Calculated properties

polar orthorhombic (Pca21) HfO2 with S on 3.12% of the anion sites, zero stress, Hf32O62S2 supercell, single domain, axis 1 ∥ long axis, axis 3 ∥ P (fluorite reference) by r²SCAN+rVV10 (remark: not checked against measurements) -> elastic stiffness C11 404 GPa, elastic stiffness C22 385 GPa, elastic stiffness C33 368 GPa, elastic stiffness C23 131 GPa, elastic stiffness C13 116 GPa, elastic stiffness C12 165 GPa
zinc-blende InAs [F-43m], interstitial Ni, with the pure elements as reservoirs by rev-vdW-DF2 with HSE06 band edges (remark: a lower state may be missing; not checked against measurements) -> ΔHf (EF = E_VBM + Eg/2) 1.24 eV, ground-state defect charge for EF − EV = Eg/2 1 e
interstitial H near the amorphous SiO2/β-Ga2O3(-201) interface, 0.1 Å into the β-Ga2O3 from interface 2, bonded to 1 O at charge +1, bonded to 1 Ga at charge -1 by HSE06 (remark: one site in one model) -> total spin magnetization in charge state +1 0.00 μB, distance from the H atom to its nearest bonded neighbor, O, in the +1 charge state 0.962 Å, intrinsic atomic orbital (IAO) partial charge of H in charge state +1 0.42 e
TiSi2 [Cmcm], Ga on Ti's site, rich limits set by the pure elements or spontaneous vacancies, ignoring other compounds by RPBE on r²SCAN geometries (remark: not checked against measurements) -> dissolution energy of Ga from bulk Ga (Ti-rich) 4.15 eV, dissolution energy of Ga from bulk Ga (Si-rich) 2.77 eV
ZrO2 in the polar orthorhombic Pca2_1 phase, (011) film, +3% biaxial strain, homogeneous switching via the tetragonal phase by HSE06 on r²SCAN+rVV10 geometries (remark: the tetragonal structure is distorted) -> calculated band gap Eg (at the transition state) 5.71 eV
4H-carborundum, Ru incorporated on the Si sublattice (RuSi), 4H, hexagonal Si site, charge state +1, 1 unpaired electron, defect concentration 1×10²⁰ cm⁻³, free-carrier scattering neglected by PBEsol (partly with r²SCAN force constants) + T-matrix and Boltzmann transport (remark: the same calculation in r2SCAN missed its lab check on dopants that give free carriers; the defect's scattering is probably a little low; leaves out scattering by the defect's spin or reorientation; rough, as its electronic state depends on the k-points; the force constants are rough; sensitive to a small gap between the defect's levels) -> lattice thermal conductivity perpendicular to the c axis at 300 K 160 W/(m K), c-axis lattice thermal conductivity κL at 300 K 142 W/(m K)
acidic Si–O hydrolysis (cluster: SiF3-OSiH3, model for: SiO2, etchant: aq. H3O⁺), no extra explicit waters, [etchant] = 1 mol/L, by an associative mechanism by ωB97M-V/SMD//B3LYP-D4 (remark: this method missed its lab check; a structure keeps a stray imaginary mode; with so few waters the separated reactants lie too high, so the etchant seems too reactive) -> Gibbs free energy of the reactant complex relative to the separated reactants at 25 °C 30.2 kJ/mol
t-ZrO2:Sc (P42/nmc) with 12.5% Sc on the cation sublattice and 3.12% charge-compensating V_O on the O sublattice, in-plane lattice fixed to the polar phase's (111) plane at -2% biaxial strain, most stable orientation of this phase, one Zr28Sc4O62 special quasirandom structure by LDA (remark: the same calculation in r2SCAN+rVV10 missed its lab check) -> direction-averaged clamped-strain static permittivity 31.5, strain-clamped static relative permittivity normal to the film, c axis at about 55° to the normal 33.4, lowest principal clamped static permittivity ε^S 23.0, intermediate principal value of the clamped static dielectric tensor 35.2, largest eigenvalue of the static dielectric tensor at fixed strain 36.4
bixbyite In2O3 [Ia-3], W on In's site next to interstitial O, in its lowest form at each charge by HSE06 (remark: not checked against measurements) -> lowest eigenvalue of the elastic dipole tensor in charge state +3, with the Fermi level at the VBM (positive for lattice expansion) 4.8 eV, intermediate principal value of the elastic dipole tensor (positive = expansive) for charge state +3, Fermi level at the VBM 8.3 eV, elastic dipole tensor, max. principal value (q = +3, EF at VBM, > 0 for expansion) 10.9 eV
zinc-blende ZnS [No. 216], Pb incorporated on the Zn sublattice (PbZn), minimum-energy configuration at every charge state by HSE06 (remark: not checked against measurements) -> (+2/+1) thermodynamic transition level above the valence band edge 0.65 eV, linear pressure coefficient of ε(+2/+1) − E_VBM -3 meV/GPa, pressure coefficient of the depth of the (+2/+1) charge transition level below the conduction band edge 66 meV/GPa
gaseous SiMe2(OtBu), name: (tert-butoxo)dimethylsilicon by G0W0@ωB97X-D3(BJ)//ωB97X-D3(BJ) (remark: not checked against measurements) -> negative of the energy of occupied level 1 relative to vacuum, counted from the highest, degenerate levels grouped 7.4 eV, negative of the energy of occupied level 2 relative to vacuum, counted from the highest, degenerate levels grouped 10.0 eV, negative of the energy of occupied level 3 relative to vacuum, counted from the highest, degenerate levels grouped 10.2 eV, negative of the energy of occupied level 4 relative to vacuum, counted from the highest, degenerate levels grouped 10.8 eV, negative of the energy of occupied level 5 relative to vacuum, counted from the highest, degenerate levels grouped 11.1 eV, negative of the energy of occupied level 6 relative to vacuum, counted from the highest, degenerate levels grouped 11.4 eV
aqueous oxidation of the Si-H bond of Si(CH3)3-H (a cluster model of hydrogen-rich SiC or SiCO) by HO2⁻, 3 additional explicit water molecules, 1 M etchant, stepwise oxidation by DLPNO-CCSD(T)/CBS//B3LYP-D4 plus ωB97M-V/SMD solvation (remark: this method missed its lab check) -> Gibbs free energy of the product complex relative to the separated reactants at 25 °C -437.7 kJ/mol
Ta2N [P-31m], Sc migration by the vacancy mechanism, on Ta's site, paired with a vacancy of Ta by r2SCAN -> QTAIM charge of Sc in the ground-state configuration 1.50 e, local magnetic moment on Sc in the most stable configuration 0 μB, relaxation volume Ω_rel of the lowest-energy state -2.6 Å³, nearest scandium-nitrogen separation in the lowest-energy state 2.19 Å
thermal Ir ALD on Ir(111) with [Ir(hfac)(CO)2] as precursor and N2O as co-reactant, doses: 10 Pa for 2 s then 100 Pa for 10 s, with 5 s purges, hfac: hexafluoroacetylacetonate by a mean-field microkinetic model on RPBE//rev-vdW-DF2 (worse than guessing on published processes) (remark: this model missed its lab check; the model has no sink for the precursor's carbon, so any that stays limits growth; etching; that may be false, as this functional puts deposition too far uphill; etching may be this functional's error) -> net number of Ir atoms deposited per unit area per cycle at 400 °C -0.83 atoms/nm²
elemental silicon-I, substitutional O impurity (OSi), spin state with total moment 1 μB for defect charge +1 and 0 μB for defect charge 0 by HSE06 (remark: it has rearranged away from the named sites; a lower electronic state was found; one vibration describes it poorly; from an extrapolated curve; such values missed their lab check) -> Huang–Rhys factor in charge state +1, starting from the geometry of charge state 0 40
reaction Rh(cod)(Cp)* + O* → Rh(cyclo[CCHCHCHCH])(cod)* + OH* on Rh(100), cod: 1,5-cyclooctadiene by optB88-vdW//rev-vdW-DF2 (remark: the same calculation in rev-vdW-DF2 missed its lab check) -> activation barrier with respect to the separately adsorbed reactants 0.87 eV
HCl* + O* → OH* + Cl* on an Al-terminated Ni2Al3(10-11) slab by harmonic transition-state theory on rev-vdW-DF2 (remark: this method missed its lab check on barriers) -> base-10 logarithm of the per-site forward rate constant in s⁻¹ at 200 °C and unit coverages 11.9, base-10 logarithm of the per-site forward rate constant in s⁻¹ at 300 °C and unit coverages 11.8, base-10 logarithm of the per-site forward rate constant in s⁻¹ at 400 °C and unit coverages 11.8, lg(k_rev/s⁻¹) at 300 °C, site-normalised, unit coverages 1.1
acidic Sc–N hydrolysis (cluster: Sc(OH)2(H2O)-NHSc(OH)2(H2O), model for: ScN, etchant: aq. H3O⁺), explicit solvation by 3 extra waters, 1 molar etchant, hydrolytic mechanism by PBE0-D3(BJ)/SMD//B3LYP-D4 (remark: this method missed its lab check; the metal has fewer neighbors than in many solids, so may react far more easily than its film; the metal may hold too few waters; ωB97M-V's barriers on metals are below measured ones; forms with a further bridge, which can be much lower, were left out) -> largest free energy barrier at 25 °C measured from the reactants or any preceding minimum 49.0 kJ/mol, lg(k/s⁻¹) per bond from Eyring theory at 25 °C and c(etchant) = 1 mol/L 4.2
the reaction Hf(NH)Br3* → HfNBr3* + H* on Hf/N-terminated HfN(100) by harmonic transition-state theory on r²SCAN+rVV10//rev-vdW-DF2 (remark: the same calculation in rev-vdW-DF2 missed its lab check on barriers) -> 200 °C forward rate constant, log10(k/s⁻¹) -5.2, 300 °C forward rate constant, log10(k/s⁻¹) -2.0, 400 °C forward rate constant, log10(k/s⁻¹) 0.2, lg(k_rev/s⁻¹) at 300 °C, site-normalised, unit coverages -1.6
dissociation of adsorbed HCOOH into CHOH* and O* on Ru(10-15) bearing 2.2 trimethylenemethane per nm², 1.35 nm² cell, tmm: trimethylenemethane by r²SCAN+rVV10//rev-vdW-DF2 (remark: the same calculation in rev-vdW-DF2 missed its lab check on clean surfaces' barriers; the layer has a lower arrangement that the search missed; counts from the reactant's rearranged layer; the search may have missed a lower arrangement of the layer) -> ETS(covered) − ETS(clean), both relative to the gas phase 0.08 eV
amorphous phase of Sc2O3, reaction Sc-O + HF → Sc-F + H-O of one molecule with one Sc-O bond, at one 2.45 Å bond picked as typical, with the attacked Sc bonded to 7 O, and the leaving O to 5 Sc at angles of 89°, 89°, 92° and 155° to the bond by r²SCAN+rVV10 (remark: this method missed its lab check on reaction energies; a learned potential made the glass; other bonds change too; the search is unsure in glasses with a metal; the molecule falls apart with no barrier; the attacked bond doesn't fully break) -> ΔEr with respect to the isolated gas molecule and the empty glass host (exothermic if < 0) -0.09 eV
isolated slab with 6 metal-atom layers built from bulk ferroelectric Pca21 ZrO2 in the (001) orientation, P ∥ c, 1×2 lateral cell, 2 OH⁻ on the positive end and 2 H⁺ on the negative end, 1 Zr replaced by Nb and 1 O replaced by N per 53 Å² cell, dopants in cation layer 1 counted from the positive face by r²SCAN on r²SCAN+rVV10 geometries (remark: not checked against measurements; includes a lasting rearrangement of the host) -> Nb doping energy relative to monoclinic NbON as reactant and monoclinic ZrO2 as product -0.663 eV per Nb
InGaZnO4 (amorphous, 6.9 surface OH per nm²), C atom (bonded to 2 H, C and Zn; one of 2 alike) of intact adsorbed ZnEt2, adsorbate coverage of 0.43 per nm² by PBEsol ΔSCF on r²SCAN+rVV10 geometries (remark: its lab check passed, but had no case like this; one small patch, and a learned potential made the glass; the surface is metastable, as it has a lower form) -> EB(C 1s) (adsorbate-free surface E_vac = 0, calibrated to one experimental line) 288.29 eV
SiH4* dissociation to SiH3* and H* on the Co/Si-terminated CoSi(100) surface with 13.7 preadsorbed Si atoms per nm², supercell area of 1.17 nm² by harmonic transition-state theory on optB88-vdW//rev-vdW-DF2 (remark: the same calculation in rev-vdW-DF2 missed its lab check on clean surfaces' barriers) -> 200 °C forward rate constant, log10(k/s⁻¹) 3.5, 300 °C forward rate constant, log10(k/s⁻¹) 4.8, 400 °C forward rate constant, log10(k/s⁻¹) 5.8, lg(k_rev/s⁻¹) at 300 °C, site-normalised, unit coverages -2.9, base-10 logarithm of the reactive sticking coefficient at 300 °C -6.3